First-principles data

When BeCd4S5 [I-4m2] is calculated with PET-OMAD-S (machine-learned potential), the formation energy is -0.67 eV/atom.